## the reaction TiI4* + SiCl3* → TiI3* + SiCl3I* on Si-terminated C49-TiSi2(021) (axes a < c < b)
r2SCAN+rVV10//rev-vdW-DF2 results
remark: this method puts whole depositions too far uphill; the surface itself rearranges
reaction energy with each species adsorbed separately: 0.98 eV

## low-density amorphous structure of InGaZnO4 at 5.24 grams per cubic centimetre, Zn atom (bonded to 4 O; 3.39 Å from the defect) at interstitial H (charge -1; as H on metal; nearest metals Ga at 1.6 Å, Ga at 1.8 Å, Ga at 2.6 Å, Zn at 2.7 Å and Zn at 3.4 Å)
HSE06 on r2SCAN geometries results
remark: such values missed their lab check; a learned potential made the glass; usually not the lowest form at this charge
⁶⁷Zn quadrupole coupling constant (C_Q): -9.5 MHz

## Sn substituting for one Ir atom 2.2 Å beneath the stepped Ir(211) surface
r2SCAN+rVV10 on rescaled rev-vdW-DF2 geometries results
remark: the same calculation in rev-vdW-DF2 missed its lab check on pure metals
energy to substitute tin for iridium, with solid α-tin and solid iridium as reservoirs: 0.23 eV
E_seg (vs. equivalent site 4.6 Å deep, negative when this site is preferred): -0.45 eV

## clean copper (111) surface, reaction HfCp(NMe2)3 → C11H22HfN3* + H* (by C-H scission; HfCp(NMe2)3 = (cyclopentadienyl)tris(dimethylamido)hafnium) at a full inhibitor layer of acetic acid (bound by AcOH → C2H3O2* + ½ H2; 6.7 per nm²), less one molecule per cell,, simulation cell cross-section 1.48 nm²
rev-vdW-DF2//r2SCAN+rVV10 results
remark: not checked against measurements; a product has no bond to the surface, and might desorb
E(adsorbed products) − E(separated reactants): 0.37 eV

## protonolysis reaction MoOF4(g) + N2H4(g) → MoO(NH2NH)F3(g) + HF(g)
ωB97X-D3(BJ) results
Mo–F bond distance (reacting bond, first reactant): 1.84 Å
MBO(Mo–F) for the reacting bond in the first reactant: 0.90
Mo partial charge in the first reactant (Hirshfeld scheme): 1.13 e
R_H–N (reacting bond in reactant 2): 1.02 Å
BO_Mayer(H–N) of the reacting bond in reactant 2: 0.99

## surface step RuOF4* + Si* → RuOF3* + SiF* on the (0001) face of ruthenium
optB88-vdW//rev-vdW-DF2 results
remark: this method puts whole depositions too far uphill
reaction energy with each species adsorbed separately: -1.67 eV

## the gas-phase dissociative electron attachment e⁻ + POBr2 → POBr⁻ + Br
CCSD(T)//ωB97X-D3(BJ) results
remark: not checked against measurements
E_th (thermochemical, 0 K): -0.53 eV

## hydroxylated monoclinic ZrO2(-111), with 4.5 bridging OH per nm², after replacing 4.5 OH per nm² by F, reaction OH(surface) + 1/2 F2(g) → F(surface) + 1/2 O2(g) + 1/2 H2(g), 1.33 nm² cell
rev-vdW-DF2//r2SCAN+rVV10 results
remark: not checked against measurements
average ΔE of reaction over the coverage range from zero to the present coverage: -0.74 eV

## gas-phase reaction InCl3 + H2S → InCl2(SH) + HCl
ωB97M-V//PBE0-D3(BJ) results
remark: not checked against measurements; the saddle lies below the separated products; the barrier from the reactants' complex may be much higher
single-step enthalpy barrier at 298 K from separated reactants: 2.3 kJ/mol
G_TS − ΣG(separated reactants) at 298 K and 1 bar, one step: 45 kJ/mol
G_TS − ΣG(separated reactants) at 500 K and 1 bar, one step: 75 kJ/mol
G_TS − ΣG(separated reactants) at 700 K and 1 bar, one step: 104 kJ/mol

## bilayer of PtSSe (S-Pt-Se from the bottom) on H-MoTe2 in AbA BcA stacking, stacking order: bottom → top, anions: uppercase, in-plane lattices: strained to match
HSE06 on r2SCAN+rVV10 geometries results
remark: not checked against measurements
calculated band gap: 0.97 eV

## clean (110)-oriented NiAl surface, Hf atom (bonded to 4 N, and to Ni of the surface) of intact adsorbed Hf(NMe2)4, adsorbate coverage of 1.08 per nm²
r2SCAN+rVV10 results
d_min(Hf–N): 2.03 Å
maximum Hf–N bond length: 2.34 Å
Hf–Ni bond length to the surface: 2.68 Å
vertical offset Δz from the highest non-H atom of the pre-adsorption surface: 2.5 Å

## bare (0001) surface of α-Al2O3, surface O atom (bonded to 3 Al, and to Mo of the adsorbate; 0.1 Å below the adsorbate-free surface's top heavy atom) beside the adsorbed product of the step MoF6 → MoF5* + F*, adsorbate coverage of 0.73 per nm²
PBEsol ΔSCF on r2SCAN+rVV10 geometries results
remark: its lab check passed, but had no case like this; the product may have lower forms; less sure, as electrons probably drifted into a level that the hole pulls down
E_B(O 1s) (adsorbate-free surface E_vac = 0, calibrated to one experimental line): 536.17 eV
E_B(O 1s) − E_B(substrate O 1s): 0.70 eV